Simulation summary

We ran r²SCAN on the Cl_Cu + O_i defect complex in Cu in Fm-3m, #225 (periodic simulation cell of 108 sites) (remark: not checked against measurements) and found that its binding energy Eb in the most energetically favorable arrangement identified (positive values indicate attraction) is 0.532 eV.

We ran PBE0-D3(BJ)/SMD//B3LYP-D4 on the aqueous reaction H2O2 + GeH(OH)(SiH3)2 → H2O + Ge(OH)2(SiH3)2 (undissociated molecules at 1 mol/L in pure water, no explicit solvent) (remark: checked against only a few measurements) and found that its ΔG of reaction (25 °C) is -366.6 kJ mol⁻¹.

We ran PBEsol on HSE06 geometries on a fluorine interstitial defect (F_i) in bixbyite In2O3 in Ia-3, #206 (charge 0, spin 1/2, about C1 symmetry, nucleus: O with 3 In at 2.11 to 2.27 Å and 1 F at 2.26 Å, with the most spin) and found that its isotropic ¹⁷O hyperfine constant A_iso is -28.5 MHz, its A_dip(¹⁷O) (A∥ = A_iso + 2A_dip) is -100 MHz, its ¹⁷O CQ is -9.01 MHz and its N↑ − N↓ in the atom's Voronoi cell is 0.668 electrons.

We ran rev-vdW-DF2 on a bilayer of H-MoSTe (S-Mo-Te from the bottom) on MoSe2 midway between AbA BcB and AbA CaC stacking (site letters run upward, cations lowercase and anions uppercase, layers constrained to equal in-plane lattice constants) (remark: not checked against measurements; sensitive to the choice of valence shells) and found that its total energy relative to the AbA BcB configuration is 23.53 meV per unit cell and its perpendicular distance between facing atomic planes of neighbouring layers is 3.145 Å.

When the gas-phase reaction SiMe3(NHSiMe3) + NH3 → SiMe2(NH2)(NHSiMe3) + CH4 is calculated with PBE0-D3(BJ), the imaginary frequency of the transition state (absolute value) is 752 1/cm, the length of the N-H bond being cleaved at the first-order saddle point is 1.115 Å, the length of the Si-C bond being cleaved at the first-order saddle point is 2.476 Å, the d(C-H) of the forming bond in the transition state is 1.647 Å and the d(Si-N) of the forming bond in the transition state is 1.900 Å.

We ran LAK on O on N's site in a stack of amorphous HfO2 between TiN(001) electrodes with 5.2 more O per nm² (in the electrode's outer plane at interface 1, at a site bonded to 1 Hf + 5 Ti, 8.6×10¹³ per cm²) (remark: one site in one model; only its sign was checked against measurements) and found that its ΔΦB,n (> 0 when the effective work function increases) is -0.09 eV.

We ran r2SCAN+rVV10//rev-vdW-DF2 on the reaction Ru(cod)(CO)3(g) + 19/2 O2(g) → Ru(s) + 11 CO2(g) + 6 H2(g) (cod: 1,5-cyclooctadiene) (remark: this method missed its lab check, putting depositions too far uphill) and found that its reaction energy from total electronic energies is -37.28 eV, its ΔG_rxn (200 °C, each gas at 1 bar) is -41.72 eV, its ΔG_rxn (300 °C, each gas at 1 bar) is -42.46 eV and its ΔG_rxn (400 °C, each gas at 1 bar) is -43.22 eV.

We ran HSE06-D3(BJ)//r2SCAN+rVV10 on the etch step (*O)SiF3 + CHF3(g) → *OCHF2 + SiF4(g) (CHF3 breaking the last Si-O back bond; once the site has reacted with 2 HF) on α-cristobalite SiO2 cut along the (101) plane and hydroxylated to 4.9 Q³ Si–OH groups per nm² (1.63 nm² surface cell) and found that its theoretical band gap of the thin slab before the reaction step, including surface states is 7.73 eV, its highest occupied level of the slab relative to the vacuum level before reaction is -9.20 eV, its lowest unoccupied level of the slab relative to the vacuum level before reaction is -1.47 eV, its theoretical gap between the highest occupied and lowest unoccupied levels of the thin slab at the TS, including surface states is 3.77 eV, its theoretical HOMO–LUMO gap of the thin slab after the step (including surface states, any gaseous product removed) is 7.75 eV and its highest occupied energy level of the slab relative to vacuum after the reaction step and removal of any gaseous product is -9.10 eV.

When an O atom (bonded to 2 In and 1 Ga; 3.17 Å from the defect) at an O vacancy (charge +2; the missing O was bonded to 1 In and 3 Zn; nearest metals Zn at 1.8 Å, Zn at 2.7 Å, In at 3.1 Å, Zn at 3.5 Å and Ga at 3.6 Å) in amorphous In-Ga-Zn-O (In:Ga:Zn = 2:1:2) is calculated with r²SCAN (remark: such values missed their lab check; a learned potential made the glass; includes a lasting rearrangement of the glass), the ¹⁷O NMR quadrupolar coupling parameter C_Q is 4.17 MHz and the ηQ is 0.36.

When an O atom (bonded to 2 In and 2 Zn; to 3 In and 2 Zn without the defect; 3.41 Å from the defect) at an O vacancy (charge +2; the missing O was bonded to 4 In; nearest metals In at 2.4 Å, In at 2.4 Å, In at 2.5 Å, In at 2.7 Å and Zn at 3.0 Å) in In-Zn-O in the amorphous phase (In:Zn at. ratio 1:2) is calculated with HSE06 on r2SCAN geometries (remark: such values missed their lab check; a learned potential made the glass; the structure isn't a minimum in HSE06), the ¹⁷O NMR quadrupolar coupling parameter C_Q is -1.61 MHz.

We ran r2SCAN with HSE06 band edges on a substitutional iron impurity at the boron site (Fe_B) in zinc-blende BP (remark: this method missed its lab check on levels) and found that its zero-phonon transition energy for electron capture by the q = +1 defect is 1.12 eV.

We ran HSE06 on a substitutional chromium impurity at the aluminum site (Cr_Al) in zinc-blende AlP in F-43m, #216 (remark: less sure for a partly filled d or f shell; this method missed its lab check) and found that its transition level ε(0/+) measured from the VBM is 0.53 eV, its transition level ε(0/+) measured down from the CBM is 1.76 eV, its transition level ε(-/0) measured from the VBM is 1.39 eV and its transition level ε(-/0) measured down from the CBM is 0.89 eV.

When an ordered monolayer of the thiol C4H10S (R-SH → RS* + H*, R = butyl, H* on a surface anion) on clean monoclinic WO3(001) (grafting density 3.69 molecules/nm², 2 per simulation cell) is calculated with rev-vdW-DF2 (remark: not checked against measurements; protons moved, so the layer isn't quite the equation's product), the reaction energy per molecule relative to the uncoated surface and gas-phase molecules (negative = favorable) is -1.20 eV and the monolayer formation energy per unit area from the uncoated surface and the gas (negative if favourable) is -4.4 eV/nm².

When the recoil ejection of Al from the surface of pristine Al(111) (kick along the outward normal to the Al atom, which has 9 Al-Al bonds to the surface and is outermost, 0.83 nm² cell at 0 K) is calculated with PBEsol on r2SCAN geometries (remark: the same calculation in r2SCAN missed its lab check on differences between elements' cohesive energies), the rigid dissociation energy for loss of neutral Al (no atoms relaxed) is 4.41 eV.

We ran HSE06 on a substitutional tellurium impurity at the carbon site (Te_C) in 3C-SiC and found that its shortest Te–Si separation, defect charge 0 is 2.37 Å and its Te dopant offset from the lattice site at q = 0 is 0.02 Å.

When the gas-phase dissociative ionization e⁻ + GeH(SiH3) → Ge(SiH3) + H⁺ + 2 e⁻ is calculated with PBE0-D3(BJ)//ωB97X-D3(BJ) (remark: not checked against measurements), the thermochemical onset at 0 K is 16.42 eV.